DFT results

formula  symmetry  case  method  electron affinity [eV]
CrTe2I  #12  2D sheet, layer count 1  HSE06+D3(BJ)  4.27